Calculated properties

crystal & symmetry & case & method & remark & CBM depth below vacuum [eV] & experiment \\
\hline
ordered Ga$_{0.5}$Al$_{0.5}$N(110) slab & P4/mmm & 10.4 Å thick film & PBE & - & 3.57 & - \\
Mg$_2$SiSe$_6$S & R3 & atomically thin sheet, 1L nanosheet & LDA & doubtful & 5.22 & - \\
anatase-type ZrO2 & I41/amd & (110) surface, 7.1 Å film & PBEsol & - & 2.65 & ZrO2 (phase not stated): electron affinity 2.4 eV \\
cubic double perovskite NbYBa$_2$O$_6$(110) slab & - & 9.0 Å thick film & PBE & - & 2.99 & - \\
Mo$_2$AlKO$_8$(10$\bar{1}$0) slab & P$\bar{3}$m1 & 4.9 Å thick film & PBE & - & 5.82 & - \\
ordered Ge$_{0.75}$Si$_{0.25}$(10$\bar{1}$0) slab & P6$_3$mc & d$_{slab}$ = 10.3 Å, hydrogen termination & HSE06@PBE & - & 3.34 & - \\
Sc$_2$O$_3$(0001) slab & P$\bar{3}$m1 & 5.5 Å thick film & HSE06 & - & 2.49 & - \\
AgLi$_2$Sb(100) slab & Cmcm & 12.1 Å thick film & PBE & - & 2.94 & - \\